InGa3Se4Te4 (P1) by DFT-HSE06 => mean electron mass 0.25 m_e
Mg-La-Y compound MgLa2Y (P4mm, #99), (110) slab, 10.4 Å film by DFT-r2SCAN => theoretical band gap 0.0 eV